Calculated properties

[DFT-PBEsol] amorphous SiO2 with 4.1 OH per nm², band of the symmetric C-H stretch of CH3 bonded to C (mixed with the symmetric C-H stretch of CH2 bonded to two C; one mode per cell) at the reacting site before the step O-H* + O-Si(nPr)Cl2* → (O)2Si(nPr)Cl* + HCl (earlier: Si(nPr)Cl3 binds at O-H and loses Cl as HCl), 1.5 nm² cell (remark: not checked against measurements; one small patch, and a learned potential made the glass): integrated IR absorption intensity per cell, polarised along the surface normal = 0.7 km/mol
[DFT-HSE06] monoclinic HfO2 (P21/c), Ti on Hf's site next to interstitial Li, charge 0, spin 1/2, about C1 symmetry, nucleus: Ti with 7 O at 2.02 to 2.41 Å and 1 Li at 2.31 Å, part of the defect and with the most spin: site spin magnetisation (Voronoi-cell integration) = 0.877 electrons, s-orbital spin population in the atom's PAW sphere = 0.006 electrons, net p-electron spin within the atom's projector augmented-wave sphere = 0.008 electrons, d-orbital spin population in the atom's PAW sphere = 0.860 electrons
[LDA on rescaled PBEsol geometries] Cu (copper) (Fm-3m), solute element Co at the (100)-oriented free surface, unreconstructed, with the step along [011], on the vicinal (9 -1 1) surface with terraces 11.4 Å wide, one Co per 7.6 Å of step, with Co as an adatom on the terrace: μ(Co) = 1.7 Bohr magnetons
[r2SCAN on HSE06 geometries] α-Al2O3 (R-3c), F on O's site next to Zr on Al's site, charge -1, spin 1/2, about C1 symmetry, nucleus: O with 4 Al at 1.86 to 1.99 Å, 3.27 Å from the atom with the most spin (remark: in a test radical the isotropic part was over 25% off the all-electron value): Fermi contact hyperfine coupling a_iso of ¹⁷O = -22.9 MHz, ¹⁷O dipolar hyperfine coupling T (A∥ = a_iso + 2T) = -2.57 MHz
[DFT-r2SCAN] amorphous Ga2O3, O atom (bonded to 3 Ga; 2.72 Å from the defect) at an O vacancy (charge +2; the missing O was bonded to 3 Ga; nearest metals Ga at 2.0 Å, Ga at 2.2 Å, Ga at 2.6 Å, Ga at 3.1 Å and Ga at 3.4 Å) (remark: such values missed their lab check; a learned potential made the glass): C_Q(¹⁷O) = 6.94 MHz, η (EFG) = 0.34
[HSE06//r2SCAN+rVV10] initially bare 4H-SiC(11-20), after adsorbing 29.8 H per nm², 1.07 nm² cell (remark: a rebuilt layer, which a real surface needn't reach; r2SCAN+rVV10 missed its lab check on level shifts): vacuum level shift relative to the unmodified surface, referenced to the electrostatic potential deep in the slab = -0.59 eV